TiCl₄ on fluorinated monoclinic HfO₂(001) with F_br at 7.6 nm⁻² (coverage 0.95 per nm², intact) was studied in RPBE-D3//r²SCAN+rVV10 (remark: not checked against measurements; one of several forms of this termination; the surface is metastable, as it has a lower form), where its adsorbate binding energy Eb (more negative = stronger binding) equals -1.38 eV.
Within ωB97M-V//r²SCAN+rVV10, Ti(OMe)4 adsorbed on amorphous SiO2 with 4.1 OH per nm² (coverage 0.69 per nm², intact) (remark: the same calculation in r2SCAN+rVV10 missed its lab check; one small patch, and a learned potential made the glass; counts from the monomer, though the vapour can be largely dimers; the surface is metastable, as it has a lower form) is found to have an adsorbate binding energy Eb (more negative = stronger binding) of -1.47 eV.